First-principles data

1. trigonal Mg₂ZnO₃ [P3̄m1], substitutional Sb impurity at the Zn site (Sb_Zn), 1 in 6: PET-OMat-S (machine-learned potential) substitution energy 2.9 eV